[HSE06-D3(BJ)//r²SCAN+rVV10] amorphous SiO₂ surface bearing 4.1 OH groups per nm², reaction O-H* + RuO4 → O-RuO3(OH)* at a full inhibitor layer of pivalic acid (bound by tBuCOOH + OH* → C5H9O2* + H2O; 2.8 per nm²), less one molecule per cell,, supercell area of 1.45 nm² (remark: not checked against measurements; one patch of a glass that a learned potential made; the slab has a lower form): apparent barrier (transition state vs. separated reactants) = 0.95 eV, surface reaction barrier starting from the adsorbed state = 1.54 eV, ΔETS, inhibited minus uninhibited surface, each at its best site = 0.14 eV